DFT results

Compound; Symmetry; Case; Functional; Remark; Result
Zr2Ir2NiCuAl2; P-4m2; -; r2SCAN; -; "lattice constant a 4.419 angstrom; unit-cell parameter c 6.280 angstrom"
monoclinic titanium hafnium molybdenum carbide Ti2HfMoC4; C2/m; -; PET-OMAD-S (machine-learned potential); -; "Voigt–Reuss–Hill shear modulus 156.3 GPa; modulus of elasticity (Hill average) 387.7 GPa; polycrystalline Poisson's ratio ν (Hill average) 0.240; longitudinal acoustic velocity (polycrystalline average) 7.436 km/s; polycrystalline shear wave velocity 4.347 km/s; Debye temperature from elastic constants 655.5 K"
SrVZnF6; P312; (11-20) surface, 10.8 Å film; r2SCAN+rVV10; doubtful: it includes the strain energy of another functional's geometry; surface energy γ 0.8 J m-2
ferroelectric RbH2PO4; -; S incorporated on the O sublattice (next to 1 H and 1 P), substituted fraction x = 1/16; r2SCAN; -; energy of substitution 3.1 eV
orthorhombic magnesium mercury sulfide MgHgS2; Pna2_1; -; AM05; doubtful: it includes the strain energy of another functional's geometry; ΔEf -0.8 eV per atom
HgTeO3; P-1; Cd substituting for Hg (5-fold site), 1 in 8; r2SCAN+D3(BJ); -; "calculated largest gap near EF 2.756 eV; calculated energy of the lowest unoccupied state relative to the highest occupied state 2.756 eV"
cubic Sc-Ag-Zn compound ScAgZn2; Fm-3m; neutral Sc vacancy defect, 32-atom supercell, elemental reference states; LDA; doubtful: it includes the strain energy of another functional's geometry; E_form 1.8 eV
tetragonal Fe-Pt-Zn compound FePt2Zn; P4/mmm; -; r2SCAN; -; "C12 111.6 GPa; C13 166.4 GPa; C33 266.4 GPa; C44 97.08 GPa; largest on-site spin moment 3.366 Bohr magnetons; polycrystalline Poisson's ratio ν (Hill average) 0.325"
CoRh3Cu4Al8; Imm2; -; PET-OMat-S (machine-learned potential); -; "polycrystalline shear wave velocity 3.486 km/s; Debye temperature from elastic constants 487.8 K"
rhombohedral potassium osmium fluoride KOsF6; R-3m; -; HSE06; -; calculated band gap 3.5 eV
Si4CGe3; C2; Bi substituting for Ge (site 3 of 3), 1 in 24; GFN1-xTB (tight binding); -; "calculated largest gap near EF 0.351 eV; calculated energy of the lowest unoccupied state relative to the highest occupied state 0.000 eV"
tetragonal strontium gold aluminum germanide Sr2Au4Al3Ge; P-4m2; neutral Al antisite on the Ge site, 40 atoms per supercell; AM05; -; electronic density of states near the Fermi level (within about 0.4 eV) 0.421 states/eV per atom
trirutile-type Li2GeF6; -; (100)-oriented surface, 9.2 Å thick layer; HISS; doubtful: it includes the strain energy of another functional's geometry; surface energy γ 0.8 J m-2
tetragonal Hf-Pt-Zn compound Hf2Pt9Zn; P4/mmm; Cu incorporated on the Pt sublattice (site 2 of 4), substituted fraction x = 1/18; HSE06; -; electronic density of states near the Fermi level (within about 0.4 eV) 0.343 states/eV per atom
tetragonal copper selenide Cu8Se; I4/mmm; (100)-oriented surface, 15.6 Å thick layer; r2SCAN; -; "average distance from each atom to its closest neighbor 2.464 angstrom; film thickness measured between the outermost atomic centers 15.65 angstrom; shortest nearest-neighbor distance 2.364 angstrom"
monoclinic Sb2S3; P2_1/c; two-dimensional crystal, 4 ML; r2SCAN+D3(BJ); -; cleaving energy 0.4 J m-2
tetragonal Ir-Rh-In compound Ir3RhIn4; I4/mmm; (100)-oriented surface, 6.9 Å thick layer; HSE06; -; calculated band gap 0.0 eV
cubic Mg-Zr-Pt-Pd compound MgZrPtPd; F-43m; Cu incorporated on the Mg sublattice, substituted fraction x = 1/8; PBEsol; -; energy of substitution 0.9 eV
triclinic Ba2PN3; P-1; -; r2SCAN; -; electron band mass 0.67 m_e
monoclinic Ga2AlAsTe3; Cm; (010)-oriented surface, 8.2 Å thick layer; PBEsol; -; calculated band gap 1.0 eV
CaMgAu4In2; R-3m; -; HSE06; -; electronic density of states near the Fermi level (within about 0.2 eV) 0.271 states/eV per atom
monoclinic Pd8Si2P; C2/m; (110)-oriented surface, 7.7 Å thick layer; HSEsol; -; work function φ 4.6 eV
monoclinic scandium palladium germanide Sc2Pd2Ge3; P2_1/m; neutral Ge antisite on the Pd site, 28-atom supercell, elemental reference states; r2SCAN; -; E_form 2.0 eV
tetragonal Nb-V-Pt compound Nb14VPt; P4/mmm; -; HSE06; -; electronic density of states near the Fermi level (within about 0.4 eV) 0.892 states/eV per atom